r²SCAN gives a Ni atom occupying a Pb lattice site (site 1 of 2) in red lead (Pb3O4) (#55) (site fraction 1/12) a substitution energy of 1.41 eV.

PET-MAD-S 1.6 (machine-learned potential) predicts that a Zr atom occupying a Ti lattice site (7-fold site) in Ti2PdNiSi4 (#6) (site fraction 1/8) has a substitution energy of -0.34 eV.

optPBE-vdW predicts that In substituting for Sn in Cd2HfSnO6 (R3) (1 in 4) (remark: doubtful: it includes the strain energy of another functional's geometry) has a substitution energy of 2.22 eV.

HSE06 predicts that a Bi atom occupying a Ti lattice site (6-fold site) in LiScTi2O6 (#146) (site fraction 1/8) has a substitution energy of 8.23 eV.